DFT results

HfTiN2 (P-6m2) was studied in r2SCAN (remark: doubtful), where its mean Fermi velocity equals 4.121 10⁵ m/s.
Within LDA, CdSnSe2 (P4mm) is found to have a mean Fermi velocity of 4.305 10⁵ m/s.